DFT results

r2SCAN+rVV10 gives a free-standing Hf0.5Zr0.5O2 slab (parent phase: monoclinic P21/c, orientation: (110), cation layers: 8) (Hf and Zr in alternate planes, with 1 × (3 O replaced by 2 N) on each face per 38 Å² cell) (remark: not checked against measurements) a surface formation energy (mean of both faces, relative to the crystal and free NH3 and H2O at 0 K) of 3.93 J m-2, a formation energy relative to bulk monoclinic P21/c and gas-phase NH3 and H2O at 0 K of 1171.6 meV per cation, a bulk energy difference ΔE, parent phase minus monoclinic (P21/c) phase of 0.4 meV per cation, a total energy change from the clean film per replacement of 3 O by 2 N, with NH3 uptake and H2O release (exothermic if negative) of 5.068 eV, a size of the vacuum-level shift from one face to the other of 0.31 eV and a ΔIP vs. bare film (bulk VBM reference, mean of both surfaces) of -0.16 eV.
r2SCAN on r2SCAN+rVV10 geometries predicts that a free-standing (110) film of 4 cation layers cut from α-PbO2-type (Pbcn) GeO2 (indexed on a 4.3 × 5.3 × 4.8 Å cell, with 2 HF taken up on each face per 33 Å² cell) (remark: not checked against measurements) has a surface formation energy (mean of both faces, relative to the crystal and free HF at 0 K) of -0.66 J m-2, an energy with respect to bulk rutile (P42/mnm) and gas-phase HF at 0 K of -58.8 meV per cation, a bulk energy of the corresponding polymorph with respect to rutile (P42/mnm) of 108.8 meV per cation and a binding energy per adsorbed HF relative to the pristine film (negative for favorable binding) of -2.140 eV.